Computed values

When AgGaCr2O8 (P-3) is calculated with hybrid DFT (HSE06), the theoretical band gap is 3.1 eV.
We ran DFT (r2SCAN) on the scandium zirconium nitride ScZr₂N₃ (#164) and found that its theoretical band gap is 0.0 eV.
We ran hybrid DFT (HSE06) on NiIr2 (P-3m1) and found that its theoretical band gap is 0.0 eV.
When Y₄PdCu₂Zn intermetallic (#166) is calculated with DFT (r2SCAN), the theoretical band gap is 0.0 eV.